Computed values

crystal  case  method  remark  result
anatase-structured TiO2–SnO2 ordered as a (100) superlattice  2 and 1 cation planes in turn, stress-free, space group Imma, the ideal anatase cell's axes  LDA  not checked against measurements  a-axis length 3.781 Å; lattice parameter b 3.842 Å; c-axis lattice constant 9.807 Å; formula unit volume Vfu 35.61 Å^3
rhombohedral TiBaO3  point defect Ce_Ti  HSE06  this charge state isn't settled  minimum Ce–O interatomic distance in charge state +1 2.15 Å; Δr(Ce) from the lattice site, q = +1 0.20 Å; minimum Ce–O interatomic distance in charge state 0 2.15 Å; Δr(Ce) from the lattice site, q = 0 0.20 Å
Ge(110) with H termination away from the reaction site  reaction BH2* + H* → BH* + H2(g) (elimination from an adsorbed fragment; the group's H leaves with the other site's H, and its B atom bonds to that site) at two bonded surface atoms (Ge-BH2 and Ge-H), surface supercell of 1.36 nm²  ωB97M-V//r2SCAN+rVV10  not checked against measurements; other bonds change too  reaction energy ΔEr to the isolated products 1.98 eV
dissociation of Mo(HBr)NBr2* into MoNBr2* and HBr* on Mo/N-terminated β-Mo2N(001)  -  rev-vdW-DF2  the saddle has no imaginary mode on a rigid slab  d(Mo–Br) at the transition state for the bond being cleaved 3.66 Å; net atomic Bader charges summed over the adsorbate in the transition state -0.96 e; ZPE(TS) − ZPE(reactant state) 0.00 eV